Calculated properties

crystal & symmetry & functional & remark & result \\
\hline
HfZrAuZn & Amm2 & r2SCAN & - & real part ε_1 of the complex permittivity for 633 nm light -2.9; optical dielectric constant (imaginary part, 633 nm) 15 \\
ordered Sr0.5Ca0.5Mg0.5Zn0.5 & P4mm, #99 & r2SCAN & - & enthalpy of formation -0.1 eV per atom \\
V4SiSb2 & I4/mcm, #140 & r2SCAN & With all its spins parallel, the crystal lies 89 meV per spin above this order in r2SCAN, which is far less than in the model. So its spins don't follow the model, and none of these values can be relied on & mean combined spin moment of each V atom and the polarization it induces 1.59 μ_B \\
NbON & P1, #1 & r2SCAN shifted to the HSE06 gap & - & theoretical absorption onset energy minus bandgap 0.17 eV; E_onset (direct absorption, α = 10/μm) 2.99 eV; direct absorption coefficient at 589 nm 0.00 per μm; theoretical maximum power conversion efficiency of a 0.5 μm thick solar cell from direct absorption 6.9 % \\
MgIn9Ga2 & P4/mmm, #123 & r2SCAN & - & Im ε_inter at ħω = 3 eV 4.3; Im ε_inter at ħω = 5 eV 0.94 \\
MgSe2 & P63/mmc, #194 & r2SCAN+rVV10 & - & m_e* 0.15 m0 \\
C19H16N2OS & P1, #1 & r2SCAN+rVV10 & - & shear modulus μ 4.3 GPa; elastic modulus 11.4 GPa; Poisson's ratio σ 0.34; mass density 1.42 g/cc; bulk modulus (K) 11.5 GPa; universal elastic anisotropy index 3.6 \\
La3Pd2Cu & P21/m, #11 & r2SCAN & - & enthalpy of formation -0.6 eV per atom \\
Mn3Pd4Ag & Pmmm, #47 & r2SCAN & - & ħω_p 4.26 eV; RMS Fermi velocity 7.06 ×10⁵ m/s; ρ·λ 21.1 ×10⁻¹⁶ Ω m²; ħω_p,min 3.43 eV; maximum plasma energy ħω_p 4.71 eV; ρ × λ (best axis) 17.9 ×10⁻¹⁶ Ω m² \\
TiMn2Pd8 & C2/m, #12 & r2SCAN & - & Mn–Pd nearest-neighbor distance 2.66 Å; Ti–Pd nearest-neighbor distance 2.69 Å; minimum Pd–Pd interatomic distance 2.73 Å \\
HfMo2 & P63/mmc, #194 & r2SCAN & - & real part ε_1 of the complex permittivity for 633 nm light -3.9; optical dielectric constant (imaginary part, 633 nm) 39 \\
Ni2Cu3Au4 & C2/m, #12 & r2SCAN & - & ħω_p 5.92 eV; RMS Fermi velocity 6.51 ×10⁵ m/s; ρ·λ 9.47 ×10⁻¹⁶ Ω m²; ħω_p,min 5.83 eV; maximum plasma energy ħω_p 6.01 eV; ρ × λ (best axis) 9.28 ×10⁻¹⁶ Ω m² \\
CaSc2Ga6 & P6/mmm & r2SCAN & - & small-sphere absorption in water over the 400–700 nm range 13 μm²/μm³; small-sphere absorption in water over the 700–1350 nm range 5.2 μm²/μm³ \\
C15H11CrNO3 & P-1, #2 & r2SCAN with spin–orbit coupling & - & SOC-induced valence-band spin splitting 0.00 meV; k-linear spin-splitting coefficient of the valence band 0.00 eV Å; CB spin splitting 0.00 meV; spin-splitting coefficient α_CB 0.00 eV Å \\
PuC10O2N2H10Cl4 & P-1, #2 & r2SCAN+rVV10 shifted to the HSE06 gap & - & E_onset (direct absorption, α = 1/μm) 3.57 eV; theoretical absorption onset energy minus bandgap 0.51 eV; E_onset (direct absorption, α = 10/μm) 3.92 eV; direct absorption coefficient at 589 nm 0.00 per μm; theoretical maximum power conversion efficiency of a 0.5 μm thick solar cell from direct absorption 1.3 % \\
BaCuCrTe3 & P21/m & r2SCAN+rVV10 & - & rate of change of the band gap with pressure 15.3 meV/GPa; theoretical bandgap volume deformation potential α_V -0.61 eV; theoretical derivative of the smallest direct gap with respect to ln V -0.61 eV; d ln M/d ln V 0.46; bulk modulus (K) 39.7 GPa \\